Calculated properties

With PBEsol, we obtain for a neutral W-on-Mo antisite in WMoGe2Si2 (space group C2/m) (36-atom cell) a density of states within about 0.4 eV of the Fermi level of 0.186 states/eV per atom.
With PBEsol, we obtain for a nitrogen dopant on a carbon site ($\mathrm{N_{C}}$) in Y$_2$CH$_2$ (space group P-3m1, trigonal) (1 out of 6) a density of states within about 0.4 eV of the Fermi level of 0.204 states/eV per atom.
With PBE+D3(BJ), we obtain for CdAsTe$_3$ (space group C2/m, monoclinic) a density of states within about 0.4 eV of the Fermi level of 0.280 states/eV per atom.
Calculations on HfZr3N4 (space group I4/mmm) with PBE yield a density of states within about 0.4 eV of the Fermi level of 0.330 states/eV per atom.
With optB88-vdW, we obtain for a silicon dopant on a germanium site ($\mathrm{Si_{Ge}}$) in IrPdGe (space group P4/nmm, tetragonal) (1 out of 8) a density of states within about 0.4 eV of the Fermi level of 0.642 states/eV per atom.
Calculations on a neutral missing niobium atom ($\mathrm{V_{Nb}}$) in D022 NbPd$_3$ (calculated in a cell of 36 atoms) with r2SCAN yield a density of states within about 0.4 eV of the Fermi level of 0.520 states/eV per atom.
Calculations on an antimony dopant on a phosphorus site ($\mathrm{Sb_{P}}$) (site 2 of 3) in TaNbMo$_4$P$_6$ (space group Cm, monoclinic) (1 out of 12) with PBEsol yield a density of states within about 0.4 eV of the Fermi level of 0.432 states/eV per atom.
Calculations on an arsenic dopant on a silicon site ($\mathrm{As_{Si}}$) (site 1 of 4) in Pt$_3$PdSi$_4$ (space group Pm, monoclinic) (As doping level: 12.5%) with WC yield a density of states within about 0.4 eV of the Fermi level of 0.304 states/eV per atom.